Computed values

Zr–Ta–O glass (29.1 at.% Zr, 3.6 at.% Ta and 67.3 at.% O) by r2SCAN+rVV10 (remark: a learned potential made the glass) -> harmonic heat capacity at 500 K 0.507 J/(g K), harmonic heat capacity at 600 K 0.524 J/(g K)
amorphous As48Si8Se26Te18 by r2SCAN+rVV10 (remark: a learned potential made the glass; this method failed its lab check; its conductivities tend to be low) -> κAF at 600 K 0.133 W/(m·K)
Ti–Ga–O glass (18.8 at.% Ti, 17.4 at.% Ga and 63.8 at.% O) by r2SCAN (remark: a learned potential made the glass) -> εs 19.097
In–Sn–Zn–O glass (17.1 at.% In, 14 at.% Sn, 7.8 at.% Zn and 61.2 at.% O) by r2SCAN with HSE06's shift (remark: a learned potential made the glass) -> index of refraction (n) for 633 nm light 2.122